DFT results

Within harmonic transition-state theory on RPBE//rev-vdW-DF2, MoOCl4* → MoCl4* + O* on Mo(321) already carrying 10.8 × 10¹⁴ H adatoms/cm² (slab cell with a surface area of 1.11 nm²) (remark: the barrier may be too high, as the path starts above the reactants' lowest state; the layer rearranges into a higher form than its reference, and a lower one may exist; may be too fast, as any rise to the separated fragments isn't counted; further bonds break past the saddle) is found to have a decadic logarithm of the reactive sticking coefficient at 300 °C in the absence of blocking by the layer of 0.0.
the elementary step HF_ad → F_ad + H_ad on the Ru(0001) surface in the presence of 3.9 coadsorbed CO per nm² (slab cell with a surface area of 1.02 nm²) was studied in harmonic transition-state theory on rev-vdW-DF2 (remark: this method missed its lab check on clean surfaces' barriers; any barrier to entering the layer is left out), where its decadic logarithm of the reactive sticking coefficient at 300 °C in the absence of blocking by the layer equals -2.4.